Simulation summary

Within DFT-PBEsol, a neutral P self-interstitial in Ga4Al3P3As4 (R3m) (42 atoms per supercell) (remark: doubtful: it relaxed to a cell whose proportions differ from the given one's by over 8%) is found to have a total spin moment per cell of 0.251 Bohr magnetons and a maximum spin magnetic moment on a single atom of 0.028 Bohr magnetons.
A substitutional Ge impurity at the W site in scheelite-type BaWO4 (25% Ge-doped) was studied in DFT (LDA), where its total spin moment per cell equals 2 Bohr magnetons and its maximum spin magnetic moment on a single atom equals 0.445 Bohr magnetons.
Within DFT-r2SCAN, a substitutional P impurity at the O site (site 2 of 4) in Bi2Al4O9 (Pbam) (1/18 substitution) is found to have a total spin moment per cell of 1 Bohr magnetons and a maximum spin magnetic moment on a single atom of 0.444 Bohr magnetons.
A substitutional Ta impurity at the Hf site in tetragonal SrHfO3 (12.5% Ta-doped) was studied in AM05 (remark: doubtful), where its total spin moment per cell equals 0.259 Bohr magnetons and its maximum spin magnetic moment on a single atom equals 0.102 Bohr magnetons.